{"compound": "gas-phase dissociative ionization e⁻ + MgCp(iPr) → Mg(iPr) + Cp⁺ + 2 e⁻", "method": "PBE0-D3(BJ)//ωB97X-D3(BJ)", "remark": "not checked against measurements", "thermochemical threshold energy at 0 K [eV]": 11.66}
{"compound": "(0001)-oriented α-Al2O3 with a hydroxylated surface, 15.3 bridge-bonded OH per nm²", "system": "reaction Co(CO)3(NO) → Co(CO)2(NO)* + CO (neutral ligand's displacement), 1.37 nm² cell", "method": "r2SCAN+rVV10", "zero-point correction to the activation barrier (from the adsorbed state) [eV]": -0.08, "zero-point correction to the transition-state energy (relative to the separated reactants) [eV]": -0.06, "zero-point correction to the adsorption energy before reaction [eV]": 0.02, "zero-point correction to the reaction energy (from the separated reactants to the separated products) [eV]": -0.08}
{"compound": "GaN (gallium nitride)", "system": "defect pair of an In-on-Ga substitution and a Zn-on-Ga substitution (In(Ga)–Zn(Ga)), charge 0, spin 1/2, about Cs symmetry, nucleus: Ga with 4 N at 1.93 to 1.96 Å, 1.95 Å from the atom with the most spin, mean of 2 alike", "method": "PBEsol on HSE06 geometries", "remark": "the isotropic part lacks core polarization", "isotropic ⁶⁹Ga hyperfine coupling a [MHz]": -37.5, "axial ⁶⁹Ga hyperfine coupling b (A∥ = a + 2b) [MHz]": 1.55}
{"compound": "amorphous Ga-Zn oxide (Ga:Zn = 5:1)", "system": "O atom (bonded to 3 Ga and 1 Zn; 3.61 Å from the defect) at interstitial H (charge -1; as H on metal; nearest metals Ga at 1.6 Å, Ga at 1.7 Å, Ga at 2.8 Å, Ga at 3.0 Å and Ga at 3.1 Å)", "method": "HSE06 on r2SCAN geometries", "remark": "such values missed their lab check; a learned potential made the glass; usually not the lowest form at this charge", "quadrupole coupling C_Q of ¹⁷O [MHz]": 2.37}
{"compound": "amorphous In-Zn-O with In:Zn = 1:1", "system": "O atom (of a hydroxyl; neighbours Zn at 2.05 Å (which has 5 O), Zn at 2.05 Å (4 O); H at 0.974 Å; 0.97 Å from the defect) at interstitial H (charge -1; as a hydroxyl; nearest metals Zn at 2.5 Å, Zn at 2.7 Å, In at 2.8 Å, In at 2.8 Å and In at 3.0 Å)", "method": "r²SCAN", "remark": "not checked against measurements; a learned potential made the glass; it may ionize in a larger cell; metals trap two of the electrons, and in HSE06 such forms are almost never as stable as charge +1; without the cell's charged background, about 0.2 eV higher per unit of positive charge; with the core hole its sign may differ", "initial-state O 1s binding-energy shift (relative to its element's mean in the defect-free film) [eV]": -0.39, "initial-state O 1s binding-energy shift (relative to the same atom without the defect) [eV]": -0.85}
{"compound": "O-vacancy defect with NH added, near the a-Al2O3/a-SiO2 heterointerface", "system": "0.6 Å into the amorphous Al2O3 from interface 1", "method": "TASK", "remark": "one site in one model; shallow levels aren't counted", "stable charge with the Fermi level at the VBM of amorphous Al2O3 [e]": 1, "stable charge with the Fermi level at the CBM of amorphous Al2O3 [e]": 0.00}
{"compound": "amorphous HfO2 between W(110) electrodes with 6.2 more O per nm²", "system": "O atom (bonded to 4 Hf at 2.08 to 2.50 Å; 2.6 Å from the defect's centre; 3.7 Å into the amorphous HfO2 from the electrode's outer plane) at interstitial O (1.4 Å outside the electrode's outer plane) in a stack", "method": "LAK ΔSCF on r2SCAN geometries", "remark": "atoms' shifts narrowly missed their lab check; one small model of the interface; the stack has a lower, rebuilt form", "core-level O 1s binding-energy shift (relative to the same atom without the defect) [eV]": 0.03}
{"compound": "α-Ga2O3 (R-3c) with Cl on 2.08% of the O sites (1.3×10²¹ cm⁻³)", "system": "periodic array of neutral dopants, at the undoped r2SCAN lattice, no spin-orbit coupling", "method": "HSE06 on r2SCAN geometries", "remark": "not checked against measurements", "number of free electrons per dopant": 1, "computed band gap of the undoped host [eV]": 4.616}